Calculated properties

Compound; Symmetry; Case; Theory; Remark; Result
monoclinic Pb7SSe5Te; Cm, monoclinic; V_Se^0 defect (site 1 of 5), 42-atom cell, from the pure elements; LDA; doubtful: it includes the strain energy of another functional's geometry; formation energy 2.5 eV
tetragonal AlScGe; P4/nmm, tetragonal; V_Al^0 defect, 24-atom cell; r²SCAN; -; density of states within about 0.4 eV of the Fermi level 0.488 states/eV per atom